ThRuI [P-3m1]; r2SCAN+rVV10 (remark: the magnetic order is undecided); magnetic moment per atom: 0.04 Bohr magnetons per atom
Li₈V₂O₉ [P-1]; DFT-r2SCAN; magnetic moment per atom: 0.00 Bohr magnetons per atom
WReB [C2/m]; DFT-r2SCAN; crystallographic density D_x: 17.62 g cm⁻³; energy of cohesion: 7.41 eV atom⁻¹; Fermi-level density of states: 0.47 per eV per atom
HfTiN₂Cl₂ [Pmm2]; r2SCAN+rVV10; crystallographic density D_x: 5.03 g cm⁻³; decomposition energy ΔE_d (compound minus competing phases): 49 meV per atom; energy of cohesion: 5.96 eV atom⁻¹
BiIr₂SbS₂ [P2₁]; r2SCAN with spin-orbit coupling; uniaxial spin fraction at the CB edge (r2SCAN): 65 %; valence-band-edge valley splitting calculated with r²SCAN: 0.000 meV
BaCaN₂H₂ [I4/mcm]; DFT-HSE06; average volume per atom: 13.6 Å^3/atom
CsMg₂Zn₂P₃ [P-4m2]; DFT-r2SCAN; magnetic moment per atom: 0.00 Bohr magnetons per atom
Rb₂CoCl₆ [Fm-3m]; r2SCAN+U; crystallographic density D_x: 3.10 g cm⁻³; decomposition energy ΔE_d (compound minus competing phases): 106 meV per atom; Fermi-level density of states: 0.70 per eV per atom
CuAu₇ [C2/m]; DFT-r2SCAN; crystallographic density D_x: 17.54 g cm⁻³; decomposition energy ΔE_d (compound minus competing phases): 41 meV per atom; Fermi-level density of states: 0.24 per eV per atom
ZrMn₃FePt₅ [Pm]; DFT-r2SCAN; crystallographic density D_x: 13.98 g cm⁻³; energy of cohesion: 5.57 eV atom⁻¹; Fermi-level density of states: 0.305 per eV per atom
SrAg₄As₂ [R-3m]; DFT-r2SCAN; crystallographic density D_x: 7.57 g cm⁻³; decomposition energy ΔE_d (compound minus competing phases): 27 meV per atom; Fermi-level density of states: 0.08 per eV per atom
Ca2NbN3 [Cmc21]; DFT-PBE; crystallographic density D_x: 3.63 g cm⁻³; energy of cohesion: 5.64 eV atom⁻¹
LaZnAs₂ [P4/nmm]; DFT-r2SCAN; ΔH_f: -0.91 eV atom⁻¹
NaTlO₂ [R-3m]; DFT-HSE06; computed minimum direct energy gap: 2.00 eV
AgFeCl6 [R3]; r2SCAN0; electronic band gap at the r2SCAN0 level: 2.49 eV
cobalt trifluoride (CoF₃) [C2/c], double counting: following, kelvin: 600; PBEsol+DMFT at 600 K; DMFT magnetic-ion character of the band-edge states (lesser of the two edge values, 0 if there is no gap or a broad band defines it): 82 %; mean long-time local moment on cobalt in dynamical mean-field theory: 3.8 μB
V3Si4O10F2 [C2/m]; r2SCAN+rVV10; average volume per atom: 11.9 Å^3/atom
SiB₂P₂ [R3m], no spin; DFT-r2SCAN; ΔH_f: -0.22 eV atom⁻¹
vanadium antimonate (VSbO₄) [I4₁md], element: V; PBEsol+U+V; mean linear-response U: 6.36 eV; metal–ligand Hubbard ⟨V⟩ (LR): 1.22 eV; d-orbital contribution to the valence band maximum from PBEsol+U+V: 22 %
Pd₂HgSb₂ [Pmmn], no spin; r2SCAN+rVV10; average volume per atom: 21.5 Å^3/atom
Lu₇Pt₁₀ [Cmce], no spin; DFT-r2SCAN; ΔH_f: -1.28 eV atom⁻¹
PrGa₂ [P6/mmm]; DFT-PBE; bulk elastic modulus: 69 GPa
lithium orthothiostannate (Li₄SnS₄) [I-4], compare: structure; LDA against the same structure; total energy in the local density approximation minus that of the lower structure in the attempt's report: 52 meV per atom
TiOS [Pmmn]; DFT-PBE; crystallographic density D_x: 2.99 g cm⁻³; decomposition energy ΔE_d (compound minus competing phases): 88 meV per atom; energy of cohesion: 5.91 eV atom⁻¹